DFT results

According to PET-OMat-S (machine-learned potential), orthorhombic CoCuEr [No. 74] (remark: without LO-TO splitting) has a top zone-centre optical mode of 273 cm⁻¹. At the PET-MAD-S 1.6 (machine-learned potential) level, tetragonal BiOSbSr₄ [No. 107] shows a volume per atom of 31.3 Å3/atom. At the MS1 level, orthorhombic AsBiGaIn [No. 24] shows a volume per atom of 30.1 Å3/atom. At the rVV10 level, TiW2MoS2Se6 [Pmm2] shows a volume per atom of 20.9 Å3/atom.